When the (100) face of RbMnP (P4/nmm, No. 129) (t_film = 13.4 Å) is calculated with hybrid DFT (HSE06) (remark: doubtful), the work function is 2.6 eV.

We ran DFT (PBEsol) on a (110) slab of TiVO4 (thickness ≈ 14 Å, indexed as {112} in the underlying tetragonal cell) and found that its total magnetic moment per atom is 0.2 μB/atom.

When In8N4P2SbAs (P1, No. 1) is calculated with DFT (PBEsol), the volume per atom is 21 Å³ per atom.

When Sr2Ca2SiGe (Imma) is calculated with optPBE-vdW, the polycrystalline P-wave velocity is 4.340 km s⁻¹, the vt (polycrystal) is 2.501 km s⁻¹ and the elastic-constant Debye temperature TD is 261.8 K.

When the (001) surface of La3PSe2 (Immm) (12.8 Å film) is calculated with HSEsol (remark: doubtful: it includes the strain energy of another functional's geometry), the surface energy γ is 0.8 J m-2.

We ran DFT (PBEsol) on the neutral carbon interstitial (C_i) in VNbMo2O10 (P4mm, No. 99) (supercell of 28 atoms) and found that its electronic density of states near the Fermi level (within about 0.4 eV) is 0.256 states/eV per atom, its near-EF spin polarization is 0.33 %, its net spin magnetisation per cell is 1.201 Bohr magnetons and its max. atomic spin moment ms is 0.447 Bohr magnetons.

We ran DFT (PBEsol) on the (001) face of Ti5Ir6Zn (Immm, No. 71) (t_film = 18.5 Å) and found that its electronic density of states near the Fermi level (within about 0.2 eV) is 0.792 states/eV per atom.

When a (101) film of ScTa2Ga4 (about 13 Å thick (on the ordered crystal's own axes)) is calculated with DFT (r2SCAN), the electronic density of states near the Fermi level (within about 0.2 eV) is 0.512 states/eV per atom.

When a neutral gold vacancy (V_Au) (12-fold site) in LaAu9Zn3 (P-1, No. 2) (vs. pure elements, 26 atoms/cell) is calculated with hybrid DFT (HSE06) (remark: doubtful: it includes the strain energy of another functional's geometry), the formation energy E_f is 0.7 eV.

We ran DFT (LDA) on SnGe4Si (Pm, No. 6) and found that its electronic density of states near the Fermi level (within about 0.4 eV) is 0.079 states/eV per atom.

When the (110) surface of Sc3Ir2Zn (P4/mmm) (6.7 Å film) is calculated with PET-OMAD-S (machine-learned potential), the surface energy γ is 1.6 J m-2.

We ran DFT (PBEsol) on the (100) face of AlSb (aluminum antimonide) (P42/mnm, No. 136) (t_film = 15.0 Å) and found that its surface energy γ is 0.4 J m-2.